DFT results

DFT (PBEsol) gives cubic InTi3 in Pm-3n, No. 223 a density of states within about 0.2 eV of the Fermi level of 1.286 states/eV per atom.

HISS predicts that tetragonal AsPdRh in P4/nmm, No. 129 has a density of states within about 0.2 eV of the Fermi level of 0.113 states/eV per atom, a shear modulus (Hill average) of 59.52 GPa, a Young's modulus (Hill average) of 160.5 GPa, an elastic constant C11 of 239.8 GPa, an elastic constant C12 of 133.6 GPa and an elastic constant C13 of 130.1 GPa.

vdW-DF2 gives tetragonal Au2LaSi2 in I4/mmm, No. 139 a density of states within about 0.2 eV of the Fermi level of 0.343 states/eV per atom.

HSE06 hybrid DFT predicts that rhombohedral Ag3AuCa2 in R-3m, No. 166 has a density of states within about 0.2 eV of the Fermi level of 0.468 states/eV per atom.

r2SCAN meta-GGA predicts that tetragonal La4Se3Sn in I4/mmm, No. 139 (+1.6% uniaxial deformation along [100], cell otherwise fixed) has a density of states within about 0.2 eV of the Fermi level of 0.447 states/eV per atom, an energy relative to the unstrained cell of 3.542 meV/atom and a uniaxial stress, positive in tension of 2.227 GPa.

DFT-LDA predicts that BaSrAgZn in R3m has a density of states within about 0.2 eV of the Fermi level of 0.735 states/eV per atom.

DFT (PBEsol) gives Zr4AlAsN2 in P-6m2 a density of states within about 0.2 eV of the Fermi level of 0.332 states/eV per atom, a shear modulus (Hill average) of 102.5 GPa, a Young's modulus (Hill average) of 253.6 GPa, an elastic constant C11 of 272.3 GPa, an elastic constant C12 of 92.79 GPa and an elastic constant C13 of 108.1 GPa.

DFT (PBEsol) predicts that orthorhombic FrH2Pt in Cmcm, No. 63 (remark: doubtful: the k-mesh, or the interpolation on it, may be too coarse) has a density of states within about 0.2 eV of the Fermi level of 0.163 states/eV per atom.